At the r²SCAN+rVV10 level, tetragonal ordered Rb₀.₅K₀.₅SrBi (P4mm, no. 99) shows an energy above hull of 44 meV/atom, a cohesive energy of 2.63 eV/atom, a density of 4.32 g/cm³ and a formation energy with spin-orbit coupling of -0.826 eV/atom.